Simulation summary

Rh_6/1T-SnS2 (monolayer), no reaction with the surface
functional: r2SCAN+rVV10
remark: this method missed its lab check; a larger cell may hold a lower, longer shape; rests on an intact structure that is metastable against reacting with the surface; the flat form isn't level
energy of the heaped or upright form less the flat-lying form: -0.77 eV

hydroxylated m-ZrO2(-111) slab carrying 4.5 bridging OH per nm², reaction O-H* + Hf(NMe2)4 → O-Hf(NMe2)3* + HNMe2 (Hf(NMe2)4 = tetrakis(dimethylamido)hafnium) at a full inhibitor layer of butylphosphonic acid (bound by BuPO3H2 + OH* → PC4H10O3* + H2O; 4.5 per nm²), less one molecule per cell,, surface cell area 1.33 nm²
functional: r2SCAN+rVV10
remark: an unconfirmed saddle; the reference layer relaxed to a lower form
Bader charge of the reacting O atom at the transition state: -1.28 e
Bader charge of the reacting H atom at the transition state: 0.57 e
Bader charge of the reacting Hf atom at the transition state: 2.40 e
Bader charge of the reacting N atom at the transition state: -1.24 e

thermal ALD of Mo on Mo(110) from Mo((CH3)3CN)2(N(CH3)2)2, then SiH(CH3)3, doses: 10 Pa for 2 s then 100 Pa for 10 s, with 5 s purges
functional: a mean-field microkinetic model on RPBE//rev-vdW-DF2 (worse than guessing on published processes)
remark: this model missed its lab check; the model has no sink for the precursor's carbon, so any that stays limits growth; saturation is unsure, as dense layers rebuild the surface; no growth of Mo, with solid C favoured; that may be false, as this functional puts deposition too far uphill
net Mo growth per cycle (300 °C): 0.00 atoms/nm²
net Mo growth per cycle (400 °C): 0.00 atoms/nm²

Si(110) with a monolayer of H (one on each outermost Si atom), etch step (*Si)(*SiH)2SiH + HBr(g) → (*Si)(*SiH)SiHBr + *SiH2 (HBr breaking the Si-Si chain bond), cell area 1.25 nm²
functional: rev-vdW-DF2//r2SCAN+rVV10
remark: not checked against measurements
adsorption energy before reaction (negative if bound): -0.17 eV
reaction energy (from the separated reactants to the product): 0.09 eV

amorphous Al2O3 with 7.2 OH/nm², reaction O-H* + MoCl5 → O-MoCl4* + HCl at a full inhibitor layer of dichlorodimethylsilane (bound by SiMe2Cl2 + H* → SiC2H6Cl* + HCl; 3.6 per nm²), less one molecule per cell,, 1.11 nm² supercell, gas pressure 10 Pa
functional: transition-state theory on optB88-vdW//r2SCAN+rVV10
remark: not checked against measurements; one patch of a glass that a learned potential made; the slab has a lower form; with estimated vibrations
log10 of the net rate per site in s⁻¹, ignoring competing reactions (250 °C): -4.9
log10 of the net rate per site in s⁻¹, ignoring competing reactions (400 °C): -4.0
log10 of the net rate per site in s⁻¹, ignoring competing reactions (550 °C): -3.4

substitutional In at a lattice site 0.8 Å below the stepped Ru(10-15) surface
functional: r2SCAN+rVV10 on rescaled rev-vdW-DF2 geometries
remark: the same calculation in rev-vdW-DF2 missed its lab check on pure metals
substitution energy (In taken from gaseous InH3 minus 3/2 H2, Ru returned to solid Ru): -3.34 eV
segregation energy (from the like site 3.9 Å deep, negative if this site is favored): -2.08 eV

gas-phase dissociative ionization e⁻ + i-C3F7OCH3 → CH3OC(CF3)2⁺ + F + 2 e⁻, parent molecule: heptafluoroisopropyl methyl ether
functional: ωB97M-V//ωB97X-D3(BJ)
thermochemical threshold energy at 0 K: 12.83 eV

amorphous Al2O3 on ZnO(11-20), Al atom (bonded to 5 O at 1.80 to 2.03 Å; 1.0 Å into the amorphous Al2O3 from the interface) in a stack
functional: HSE06 ΔSCF
remark: atoms' shifts narrowly missed their lab check; one small model of the interface; the frozen core made Al's shifts 12% off in test molecules
core-level Al 2p binding-energy shift (relative to the mean line inside the amorphous Al2O3): -0.27 eV

Hf in place of Nb at the 180° domain wall on (11-20) in R3c LiNbO3, the Y wall, charge -1, defect at (0.5, 0.5, 0.5) of the non-polar parent's rhombohedral cell, one defect per 82 Å² of wall
functional: r2SCAN+rVV10
remark: not checked against measurements; uncorrected for its images' field, which can attract the wall
binding energy to the wall (positive if they attract): 0.117 eV
size of its energy difference between the two domains: 0.001 eV

amorphous InGaO_x (In/Ga = 3/1), In atom (bonded to 5 O at 2.07 to 2.29 Å), quenched, defect-free, sample ID 4
functional: r2SCAN with semicore states
remark: such values missed their lab check, which had only other elements; a learned potential made the glass
quadrupole coupling C_Q of ¹¹⁵In: 143 MHz

gas-phase EI fragmentation CF4 + e⁻ → [CF3]⁺ + F + 2e⁻
functional: ωB97M-V//ωB97X-D3(BJ)
thermochemical threshold energy at 0 K: 14.51 eV

elementary step CHCHCHCHCHCH* → CHCHCHCHCHC* + H* on the Al-terminated (110) surface of γ-TiAl
functional: harmonic transition-state theory on RPBE//rev-vdW-DF2
log10 of the forward rate constant in s⁻¹ (200 °C): 7.7
log10 of the forward rate constant in s⁻¹ (300 °C): 8.6
log10 of the forward rate constant in s⁻¹ (400 °C): 9.3
log10 of the backward rate constant in s⁻¹ (300 °C, per site at unit coverages): 3.2

the reaction Si(CH3)(OCH(CH2N(CH3)2)(CH3))* → SiOCH(CH2N(CH3)2)(CH3)* + CH3* on Cu(111)
functional: harmonic transition-state theory on r2SCAN+rVV10//rev-vdW-DF2
remark: the same calculation in rev-vdW-DF2 missed its lab check on barriers
log10 of the forward rate constant in s⁻¹ (200 °C): -2.7
log10 of the forward rate constant in s⁻¹ (300 °C): 0.0
log10 of the forward rate constant in s⁻¹ (400 °C): 1.9
log10 of the backward rate constant in s⁻¹ (300 °C, per site at unit coverages): 8.1

(0001) surface of β-Si3N4 bearing 6.0 NH2 and 6.0 NH per square nanometer, band of the bend of NH bonded to Mo and N (mixed with the rock of NH2 bonded to N; the higher in wavenumber of 2 such; one mode per cell) at the reacting site after the step N-MoF5* + N2H4 → N-MoF4(NHNH2)* + HF (earlier: MoF6 binds at N-H and loses F as HF; one surface proton had also moved), 1.5 nm² surface cell
functional: r2SCAN+rVV10
remark: such values missed their lab check in r2SCAN+rVV10; the product may have lower forms
harmonic wavenumber: 1479 cm-1
harmonic wavenumber with D in place of H: 1165 cm-1

Cu adatom on Al/Cu-terminated D513 Cu2Al3(10-10), non-reconstructed surface, lowest-γ termination
functional: r2SCAN + transition-state theory with r2SCAN vibrations
remark: this method missed its lab check on pure metals' adatoms; its lowest form is Cu on Al's site plus Al adatom; a lower form of the defect may exist; this ideal face wouldn't be stable in equilibrium
log10 of the defect's own diffusion coefficient in cm²/s at 300 °C (along [010]): -10.4
log10 of the surface mass-transport diffusivity δD in cm³/s at 100 °C (along [010], stoichiometric crystal): -27.7
log10 of the surface mass-transport diffusivity δD in cm³/s at 300 °C (along [010], stoichiometric crystal): -21.4
log10 of the surface mass-transport diffusivity δD in cm³/s at 400 °C (along [010], stoichiometric crystal): -19.7

substitutional Cl at the O site in an amorphous HfO2 stack between Ti3AlC(001) electrodes, 1.9 Å from the outermost electrode layer at interface 1, site with 1 Al + 2 Hf nearest neighbours, areal density 7.2×10¹³ cm⁻²
functional: LAK
remark: one site in one model; includes a wider rearrangement of the stack; far spins add noise; not checked against measurements
formation energy at the electrode's Fermi level (against Cl2 molecules and O2 molecules): 4.45 eV